Q: What does r2SCAN give for monoclinic intermetallic AgCu (P2₁/m, No. 11) (-1.5% uniaxial deformation along [001])?
A: The largest Cu–ligand distance in the first coordination shell is 2.953 angstrom and the average lateral strain is 0.605 %.

Q: What does r2SCAN give for monoclinic Cu₂HgGeSe₃Te (Cm, No. 8) (+1.2% uniaxial deformation along [010])?
A: The largest Cu–ligand distance in the first coordination shell is 2.561 angstrom and the average lateral strain is -0.400 %.